kermesite (Sb$_2$OS$_2$), ultrathin sheet, layer count 1 / r2SCAN / effective mass of electrons 0.82 m₀
Be$_2$Cd$_2$Zn$_3$S$_7$ [Cm], In at the Cd position (site 2 of 2), 1/6 substitution / r2SCAN / unit-cell parameter a 12.66 Å / b-axis lattice constant 3.755 Å / unit-cell edge length c 11.56 Å / average distance from the dopant site to its 4 nearest neighbors 2.643 Å / atomic volume change ΔΩ/Ω$_0$ 0.709 %
Ti$_3$SnO$_8$ [P2] / rigid-ion Morse (force field) / V/N 10.8 Å3/atom
melilite-type Sr$_2$MnGe$_2$O$_7$, neutral Ge antisite on the Sr site, 48-site supercell, all Δμ = 0 relative to the elemental phases / SOGGA (remark: doubtful: it includes the strain energy of another functional's geometry) / formation enthalpy 4.90 eV